Computed values

Task: estimate the HSE06@PBE result for zinc-blende gallium mononitride ((110) in-plane biaxial strain of +1.2%).
Answer: computed band gap 2.8 eV
Measurements on unstrained GaN (zincblende, F-43m) find a band gap of 3.27 eV (direct).